Computed values

1. cubic Ru-Pt-Ga-Al compound RuPtGaAl (#216): DFT-r2SCAN interband ε2 (3 eV) 9.3, interband ε2 (5 eV) 7.9
2. monoclinic silver manganese fluoride Ag$_{2}$MnF$_{8}$ (#12): r²SCAN+U net moment 0.00 μB per atom
3. monoclinic Ca-Pt-Zn compound Ca$_{3}$PtZn (#14): DFT-r2SCAN states at Fermi level with spin-orbit coupling 0.61 per eV per atom, cohesive energy with spin-orbit coupling 3.10 eV/atom
4. orthorhombic lanthanum yttrium oxide La$_{5}$Y$_{3}$O$_{12}$ (#24): DFT-r2SCAN shear modulus 48.1 GPa, Young's modulus 128 GPa, Poisson ratio 0.33, density 5.61 g/cm³, hydrostatic bulk modulus 126 GPa, universal anisotropy index 0.10
5. tetragonal Pa-Ir-Al compound PaIrAl$_{5}$ (#123): DFT-r2SCAN resistivity times mean free path along worst axis 36.7 ×10⁻¹⁶ Ω m²
6. monoclinic potassium cerium holmium sulfide K$_{3}$Ce$_{2}$HoS$_{6}$ (#12): r²SCAN+rVV10 shifted to the HSE06 gap refractive index at long wavelengths 2.01, electronic permittivity 4.03, refractive index at 589 nm 2.06, birefringence at long wavelengths 0.098, birefringence at 589 nm 0.114, Abbe number 24
7. monoclinic Cl5 I1 Tl6 (#12): r²SCAN+rVV10 electron mass (along [101]) 0.31 m_e, electron mass (along b) 0.35 m_e, electron mass (at 3° from [10−1]) 0.43 m_e
8. orthorhombic Sc-Mg-Zn compound Sc$_{2}$Mg$_{2}$Zn (#65): DFT-r2SCAN volume 22.1 Å³ per atom
9. orthorhombic lithium beryllium chloride Li$_{2}$BeCl$_{4}$ (#62): DFT-r2SCAN elastic constant (C44) 16.1 GPa, elastic constant (C55) 14.4 GPa, elastic constant (C66) 14.4 GPa
10. cubic hafnium ruthenium germanide Hf$_{4}$Ru$_{7}$Ge$_{6}$ (#229): DFT-r2SCAN elastic constant (C11) 375 GPa, elastic constant (C12) 127 GPa, elastic constant (C44) 117 GPa
11. orthorhombic P2 Si2 Ti5 (#64): DFT-r2SCAN resistivity times mean free path along worst axis 46.9 ×10⁻¹⁶ Ω m²
12. triclinic C$_{22}$H$_{30}$Cl$_{4}$N$_{8}$Pd (#2): r²SCAN+rVV10 electrons per atom (filled shells, Pd 4d) 8.8, band centre from the valence band top (filled shells, Pd 4d) -1.38 eV, electrons per atom (filled shells, C 2p) 2.8, band centre from the valence band top (filled shells, C 2p) -5.53 eV, electrons per atom (filled shells, N 2p) 3.3, band centre from the valence band top (filled shells, N 2p) -4.55 eV
13. tetragonal Ce1 Cu2 Gd1 O2 Se2 (#99): DFT-r2SCAN magnetisation 0.51 T
14. hexagonal lanthanum tin telluride La$_{10}$Sn$_{3}$Te$_{3}$ (#189): DFT-r2SCAN states at Fermi level with spin-orbit coupling 0.69 per eV per atom
15. NaCaTlPb (F-43m): DFT-r2SCAN permittivity at 633 nm (ε1) -18, permittivity at 633 nm (ε2) 4.9
16. C10H24N2O4 (C2/m): r²SCAN+rVV10 energy above hull 57 meV/atom, cohesive energy 4.27 eV/atom, density 1.17 g/cm³